As measured, unstrained Pd (Fm-3m) has a band gap of 0 eV (a metal, no gap). Within DFT (PBEsol), face-centered cubic palladium (ε_[111] = -0.5%, uniaxial) is found to have a theoretical energy band gap of 0.0 eV.